Computed values

With DFT (PBEsol), we obtain for substitutional Al on the Ru site at the Σ3 (111)[1$\bar{1}$0] symmetric tilt grain boundary of CsCl-type RuAl (one antisite atom per 0.62 nm²) (remark: not checked against measurements) an E$_{seg}$ at the most stable segregation site, relative to a substitutional site in bulk RuAl (negative if bound) of -0.64 eV.